First-principles data

Si(001)-(2×1):H surface, band of the Si-H stretch of SiH bonded to two Si and Sn (one mode per cell) at the reacting site before the step H* + H* → H2(g) (at neighbouring atoms of two dimers in one row (Si-H and Sn-H)), cell area 2.4 nm²; PBEsol; mean length of the stretching bonds: 1.506 Å
polar orthorhombic (Pca21) HfO2 with Y on 6.25% of the cation sites and compensating vacancies on 1.56% of the O sites, biaxially strained (-2%) (001) film, single Hf30Y2O63 SQS, coherent polarization reversal by exchange of the polar and nonpolar spacer layers; r2SCAN (remark: not checked against measurements); switching barrier: 70.5 meV per formula unit; energy of the reversed state relative to the start, with the dopants left in place: 22.6 meV per formula unit; spontaneous polarization (half the charge switched along c): 53.5 μC/cm²
reaction Mo2N(s) + MoCl4(g) → 2 MoCl2(s) + MoN(s); RPBE//rev-vdW-DF2 (remark: this method missed its lab check, putting depositions too far uphill); electronic reaction energy: -1.10 eV; reaction free energy with each gas at 1 bar (200 °C): 0.18 eV; reaction free energy with each gas at 1 bar (300 °C): 0.43 eV; reaction free energy with each gas at 1 bar (400 °C): 0.68 eV
YPtGe2 in Immm, relaxed using the r2SCAN functional, a the shortest axis and c the longest; r2SCAN + SOC + Boltzmann transport with a constant relaxation time (remark: the same calculation in r2SCAN missed its lab check on Hall coefficients for a constant mean free path; so anisotropic that a polycrystal's value can lie far from the mean); ordinary weak-field Hall coefficient at 295 K (negative if electron-like) (field along a): 14.7 ×10⁻¹⁰ m³/C; ordinary weak-field Hall coefficient at 295 K (negative if electron-like) (field along b): 5.16 ×10⁻¹⁰ m³/C; ordinary weak-field Hall coefficient at 295 K (negative if electron-like) (field along c): 7.37 ×10⁻¹⁰ m³/C; ordinary weak-field Hall coefficient at 295 K (negative if electron-like) (averaged over directions): 9.08 ×10⁻¹⁰ m³/C
NHNH* dissociation to NHN* + H* at the (100) surface of iridium; harmonic transition-state theory on rev-vdW-DF2 (remark: this method missed its lab check on barriers); log10 of the forward rate constant in s⁻¹ (200 °C): 2.8; log10 of the forward rate constant in s⁻¹ (300 °C): 4.7; log10 of the forward rate constant in s⁻¹ (400 °C): 6.0; log10 of the backward rate constant in s⁻¹ (300 °C, per site at unit coverages): 4.1; log10 of the reaction probability per collision from the gas (300 °C): 0.0
TiSi2 in Cmcm, vacancy-mediated hafnium diffusion, Ti-site substitution plus Ti vacancy, a < c < b cell convention; optB86b-vdW on r2SCAN geometries (remark: the same calculation in r2SCAN missed its lab check); activation energy of diffusion at a fixed vacancy concentration: 5.31 eV
zircon-type HfSiO4, substitutional barium impurity at the silicon site; HSE06; distance from the Ba atom to its nearest neighbour, O (charge +3): 2.34 Å; displacement of the Ba atom from the lattice site (charge +3): 0.92 Å; distance from the Ba atom to its nearest neighbour, O (charge +1): 2.29 Å; displacement of the Ba atom from the lattice site (charge +1): 0.81 Å; distance from the Ba atom to its nearest neighbour, O (charge 0): 2.26 Å; displacement of the Ba atom from the lattice site (charge 0): 0.86 Å
trimethylsilylated α-cristobalite SiO2(101) (2.4 OSiMe3/nm², 2.4 OH/nm²), band of the O-H stretch of OH bonded to Si (one mode per cell) at the reacting site before the step O-H* + SiMe3(NMe2) → O-SiMe3* + HNMe2, cell area 1.6 nm²; PBEsol (remark: such values missed their lab check in r2SCAN+rVV10; one of several forms of this termination); harmonic wavenumber: 3697 cm-1
CuBe in Pm-3m, sheared along [-1-11] on (112), cell otherwise free to relax; PBEsol (remark: not checked against measurements); engineering shear strain at the peak stress: 29.8 %
argutite (GeO2), substitutional scandium impurity at the germanium site, charge 0, spin 1/2, about Cs symmetry, nucleus: O with 3 Ge at 1.89 to 1.91 Å, 2.61 Å from the atom with the most spin, mean of 2 alike; HSE06; principal ¹⁷O hyperfine value (smallest in size): 1.39 MHz; principal ¹⁷O hyperfine value (middle in size): 1.76 MHz; principal ¹⁷O hyperfine value (largest in size): -19.7 MHz; core-polarization part of the isotropic ¹⁷O hyperfine coupling: 5.62 MHz
a single Mn adatom at a B step (with a triangular microfacet) of Mg(0001); RPBE; energy at the step's foot relative to the terrace: -0.738 eV
layered hexagonal (held flat) ZnO with Be on 25% of the cation sites, clamped to the wurtzite phase's (0001) plane at +1% biaxial strain, one quasi-random Zn36Be12O48 cell; PBEsol (remark: not checked against measurements); energy relative to the wurtzite film: 205.2 meV per formula unit
Si–Si scission by aqueous NH4⁺/HF2⁻ in SiH(OH)2-SiH3 (Si cluster model), 3 additional explicit water molecules, 1 M preassociated etchant, associative pathway; ωB97M-V/C-PCM//B3LYP-D4 (remark: this method missed its lab check); Gibbs energy barrier at 25 °C (largest rise from the reactants or any minimum reached first): 56.9 kJ/mol; log10 of the Eyring rate per bond in s⁻¹ (25 °C, 1 mol/L of preassociated etchant): 2.8
Ni2Al3 in P-3m1, nitrogen interstitial migration, fastest direction, in the (001) plane, at 1 bar N2, assuming a dilute solution and no compound formation; r2SCAN+rVV10 + harmonic transition-state theory on rescaled r2SCAN geometries and vibrations (remark: not checked against measurements; the lowest interstitial has a host atom off its site, which may take a high barrier to reach; in the undisturbed crystal it would dissolve less, bind to vacancies more strongly and perhaps move faster; the barrier within one plane is at rougher settings; one hop wasn't confirmed by a DFT saddle, so a barrier may be higher; reaching this path from the most stable site may cost more); log10 of the permeability in atoms/(m s) (100 °C): 0.5; log10 of the permeability in atoms/(m s) (400 °C): 8.0; log10 of the permeability in atoms/(m s) (800 °C): 11.5
clean (110) surface of tungsten, band of the W-C stretch of CH bonded to two C and W (mixed with the skeletal bend at CH bonded to two C and two W; skeletal bend at CH bonded to two C and W; the lower in wavenumber of 2 such; one mode per cell) at the reacting site after the step aniline → NHPh* + H* (aniline dissociates at a bond to H), cell area 1.1 nm²; PBEsol (remark: the product may have lower forms); mean length of the stretching bonds: 2.201 Å
amorphous In-Zn oxide (In:Zn = 2:1), O atom (bonded to 2 In and 2 Zn; 3.57 Å from the defect) at interstitial H (charge +1; as a hydroxyl; nearest metals In at 2.5 Å, In at 2.6 Å, Zn at 2.7 Å, In at 2.8 Å and Zn at 2.9 Å); LAK on r2SCAN geometries (remark: such values missed their lab check; a learned potential made the glass); quadrupole coupling C_Q of ¹⁷O: -1.47 MHz